First-principles data

Cd$_3$PbS$_4$ (No. 8), +1% (100) biaxial strain by HSE06 => lowest optical phonon at the zone centre (negative if imaginary) 29.30 cm⁻¹
CaTi2O5 (Pmmn) by r²SCAN => lowest optical phonon at the zone centre (negative if imaginary) 81.59 cm⁻¹, mean lattice thermal conductivity at 300 K 5.956 W/(m K), mean lattice thermal conductivity at 300 K with a single isotope of each element 5.996 W/(m K)